Computed values

formula & space group & case & functional & remark & result \\
\hline
Rh & Fm$\bar{3}$m, cubic & under uniaxial compression along [110], all other stress components relaxed & RPBE & not checked against measurements; in r2SCAN an instability sets in before the peak & first-peak true compressive stress of the perfect crystal 113.3 GPa; compressive ε$_{eng}$ at σ$_{peak}$ 17.5 % \\
NbAl3 & I4/mmm & D022 structure, in compression along [001], other stresses relaxed & DFT (r2SCAN) & not checked against measurements & first-peak true compressive stress of the perfect crystal 35.8 GPa; compressive ε$_{eng}$ at σ$_{peak}$ 14 %; ratio of theoretical strength to Young's modulus (σ$_{th}$/E) 0.128 \\
Ru & Fm$\bar{3}$m, cubic & under uniaxial compression along [100], all other stress components relaxed & DFT (r2SCAN) & not checked against measurements; run without spin, though a magnetic state lies lower at the highest stress; in r2SCAN an instability sets in before the peak & first-peak true compressive stress of the perfect crystal 48.9 GPa; compressive ε$_{eng}$ at σ$_{peak}$ 14.5 %; ratio of theoretical strength to Young's modulus (σ$_{th}$/E) 0.144 \\